{"compound": "wurtzite aluminium nitride", "space_group": "P63mc", "system": "Co atom occupying an Al lattice site, charge -1, spin 3/2, about C3v symmetry, nucleus: N with 3 Al at 1.84 to 1.86 Å and 1 Co at 2.02 Å, 2.02 Å from the atom with the most spin, mean of 3 alike", "method": "r2SCAN on HSE06 geometries", "¹⁴N NQCC [MHz]": 0.36, "spin density integrated over the atom's Voronoi cell [electrons]": 0.082}